- interstitial O at the asymmetric 35.4° grain boundary (1 -4 1)/(-11 -4 5) (Σ27) in fcc Ir, site ranked 2 of 123 from the most stable by a learned potential, 1.06 solute atoms per nm²: r2SCAN + Landauer transport (remark: this method missed its lab check on pure metals' clean boundaries; the solute changed the boundary's structure) impurity-induced excess boundary resistance (resistance × area) 0.023 fΩ m², specific resistance 0.645 fΩ m², average probability that an electron coming from the (1 -4 1) grain is reflected 57.2 %, average probability that an electron coming from the (-11 -4 5) grain is reflected 56.3 %, Landauer–Büttiker conductance per unit area 0.8799 ×10¹⁵ S/m²